| Formula | Case | Method | Result |
|---|---|---|---|
| third intermediate in the aqueous cleavage of the Si-O bond of Si(OSiH3)2(OCH3)-OSiH3 (a cluster model of SiO2) by water | 3 further explicit waters, in pure water, associative path; at this point: adduct | ωB97M-V/SMD//B3LYP-D4 | Si-O Wiberg bond order (bond to the leaving group) 0.61; intrinsic atomic orbital charge on the central Si 1.86 e; intrinsic atomic orbital charge on the leaving O -1.03 e |
| third intermediate in the aqueous cleavage of the Si-O bond of SiF3-OSi(OH)3 (a cluster model of SiO2) by H3PO4 with H3O⁺ | 3 further explicit waters, etchant at 1 mol/L, its parts already together, associative path; at this point: adduct | ωB97M-V/SMD//B3LYP-D4 | Si-O Wiberg bond order (bond to the leaving group) 0.35; intrinsic atomic orbital charge on the central Si 1.98 e; intrinsic atomic orbital charge on the leaving O -0.81 e |
| first transition state in the aqueous cleavage of the Si-O bond of Si(OH)2F-OSiH3 (a cluster model of SiO2) by water (helped by ethylenediamine) | 3 further explicit waters, etchant at 1 mol/L, associative path; at this point: Si-O forms and 2 H transfers | ωB97M-V/SMD//B3LYP-D4 | Si-O Wiberg bond order (bond to the leaving group) 0.67; intrinsic atomic orbital charge on the central Si 1.91 e; intrinsic atomic orbital charge on the leaving O -1.02 e; Si-O Wiberg bond order (forming bond) 0.32 |
| first intermediate in the aqueous cleavage of the Si-O bond of Si(OH)2F-OSiH3 (a cluster model of SiO2) by water (helped by H2SO4) | 3 further explicit waters, etchant at 1 mol/L, its parts already together, associative path; at this point: adduct | ωB97M-V/SMD//B3LYP-D4 | Si-O Wiberg bond order (bond to the leaving group) 0.70; intrinsic atomic orbital charge on the central Si 1.94 e; intrinsic atomic orbital charge on the leaving O -1.02 e |